Simulation summary

Sr4Ag in I4/m, (001) surface, 8.1 Å film / HSE03 / electron work function: 2.64 eV
Ga2Zn3Mg in Immm, #71, tin-for-magnesium substitution, 1 out of 6 / r2SCAN meta-GGA / substitutional energy: 1.37 eV
Sb4Se3Te3 in Immm, #71 / DFT-LDA / density of states within about 0.2 eV of the Fermi energy: 0.528 states/eV per atom
(0 1 0) Mg2SiO4 surface in Fddd, #70, 4.7 Å thick film / r2SCAN meta-GGA / VBM depth below vacuum: 7.52 eV
(0001) Ir3Sc4 surface in R-3m, #166, 21.9 Å thick film / DFT (PBEsol) / E_surf: 1.14 J m-2
AuK2Rb2Br2Cl in P2/m, #10 / DFT (PBEsol) / bulk modulus: 14 GPa
PtCo8Ni2 in C2/m, #12 / r2SCAN meta-GGA / average distance between Ni and its 12 nearest neighbours: 2.483 Å
(11-20) MoCrCN surface in P3m1, #156, 4.2 Å thick film / r²SCAN+rVV10 / electron work function: 4.32 eV
SnSrBaO4 in Cmcm, #63, silver-for-strontium substitution, 1 out of 6 / vdW-DF-C09 / total magnetization of the cell: 0.999 μ_B / largest atomic spin magnetic moment: 0.186 μ_B
(0 1 0) In5Cl3I2 surface in C2/m, #12, 9.5 Å thick film / DFT-LDA / VBM depth below vacuum: 5.21 eV
(1 0 0) Cu2LaP2 surface in I4/mmm, #139, 5.8 Å thick film / HSE06 hybrid DFT / theoretical electronic band gap: 0.00 eV
ZnCo2O4 in Fd-3m, neutral Zn-on-Co antisite, 28-atom cell / r2SCAN meta-GGA / average outward displacement of the defect's nearest neighbors: 0.128 Å / largest displacement magnitude among host-lattice atoms: 0.157 Å
NbTa2ZrN4 in P-6m2, #187 / r2SCAN meta-GGA / a-axis length: 3.002 Å / cell length c: 11.19 Å
GaTi2N in P63/mmc, #194, silver-for-gallium substitution, 1 out of 8 / DFT (PBEsol) / density of states within about 0.4 eV of the Fermi energy: 0.444 states/eV per atom
ZnNbTi2 in I4/mmm, #139 / DFT (PBEsol) / elastic Debye temperature θ_D: 363.6 K
(0 1 0) CoHfSi surface in Pnma, #62, 3.8 Å thick film / vdW-DF2 / E_surf: 1.90 J m-2
Hf5ScC6, (010)-oriented slab, film thickness ~10 Å, {110}-oriented with respect to the parent cubic axes / SCAN+rVV10 / electron work function: 3.81 eV
Ga3In5Ba2 in P-4m2, #115 / PET-OMAD-S (machine-learned potential) / highest Γ-point phonon frequency of the simulation cell: 181.8 cm^-1
CaZnPH in R-3m, (11-20) surface, 9.9 Å film / HSE12 / VBM depth below vacuum: 4.62 eV
Y6InTe5 in C2/m / r2SCAN meta-GGA / a-axis length: 7.589 Å / unit-cell edge length b: 13.13 Å / cell length c: 7.578 Å
B3Si in Imma, #74, bismuth-for-silicon substitution (site 1 of 2), 1 out of 16 / MACE-MPA-0 (machine-learned potential) / substitutional energy: 1.65 eV
CoMn2Ge in F-43m, #216, palladium-for-germanium substitution, 1 out of 8 / r2SCAN meta-GGA / a-axis length: 5.924 Å / average of the 8 shortest interatomic distances from the doping site: 2.616 Å / volumetric strain based on volume per atom: -1.160 %
ZrS in P4/nmm, Mg substituting for Zr, 5% Mg / BEEF-vdW / density of states within about 0.4 eV of the Fermi energy: 0.569 states/eV per atom
Sb3AsS6, iodine-for-sulfur substitution (site 4 of 6) in a sheet, 1 out of 18 / DFT-LDA / electron work function: 4.66 eV
Ba2AuCu in Amm2, (110) surface, 9.7 Å film / HISS / theoretical electronic band gap: 0.00 eV
ZnSnSbBi in R3m, #160 / DFT (PBEsol) / c13: 25.96 GPa / c33: 65.21 GPa / c44: 15.32 GPa / ν_VRH: 0.335 / isotropic aggregate V_P: 3.089 km s⁻¹ / aggregate shear-wave velocity V_S: 1.538 km s⁻¹
(1 1 1) Ni2As surface in Fm-3m, #225, 9.3 Å thick film / HSEsol / density of states within about 0.2 eV of the Fermi energy: 0.612 states/eV per atom
(1 1 0) ZnCoY2 surface in P4/mmm, #123, 4.8 Å thick film / DFT (PBEsol) / theoretical electronic band gap: 0.00 eV
NiCuZr4 in I422, #97 / PBEsol+DMFT / largest lasting magnetic moment of any d shell in the paramagnetic regime: 0.045 μ_B / maximum short-time (τ = 0) d-shell moment: 1.034 μ_B / quasi-particle mass in units of the bare band mass: 1.026
Al4Cu4WTa3 in Cm, #8 / optPBE-vdW / density of states within about 0.4 eV of the Fermi energy: 0.426 states/eV per atom
Mg15PTe16 in R3m, #160 / DFT (PBEsol) (remark: doubtful) / theoretical widest DOS gap near the Fermi level E_F: 0.587 eV
(1 0 0) AuPd2Y2 surface in P4/mbm, #127, 3.7 Å thick film / r2SCAN meta-GGA / average nearest-neighbor distance: 2.805 Å / height difference between the highest and lowest nuclei in the film: 2.272 Å / smallest interatomic separation: 2.755 Å